{"compound": "Ag3Zn3Ga2", "space_group": "C2/m", "method": "r²SCAN", "Fermi-level DOS projected onto Ag 4d orbitals (per eV per Ag atom)": 0.041, "Fermi-level DOS projected onto Zn 3d orbitals (per eV per Zn atom)": 0.005, "Fermi-level DOS projected onto Ga 4s orbitals (per eV per Ga atom)": 0.091, "Fermi-level DOS projected onto Ga 4p orbitals (per eV per Ga atom)": 0.30}
{"compound": "LaIr2Al9", "space_group": "I41/amd", "method": "r²SCAN", "Fermi-level DOS projected onto La 5d orbitals (per eV per La atom)": 0.64, "Fermi-level DOS projected onto La 4f orbitals (per eV per La atom)": 0.17, "Fermi-level DOS projected onto Ir 5d orbitals (per eV per Ir atom)": 0.30, "Fermi-level DOS projected onto Al 3p orbitals (per eV per Al atom)": 0.22}